{"compound": "Cd3Zn2S5", "system": "(100) film, about 8 Å thick ({110} on the underlying cubic axes), with Te for the outermost S", "method": "sX-LDA", "calculated VBM–CBM gap [eV]": 1.64}